First-principles data

bare Mo(110), surface Mo atom (bonded to H and 10 Mo, and to F of the adsorbate; level with the adsorbate-free surface's top heavy atom) beside reacted HF (split into F (on Mo) and H (on Mo)), coverage 0.89 per nm² / r2SCAN on r2SCAN+rVV10 geometries (remark: other products may be lower) / ground-state q_Bader(Mo): 0.33 e / QTAIM charge of Mo in the presence of the core hole, including the hole's charge: -0.10 e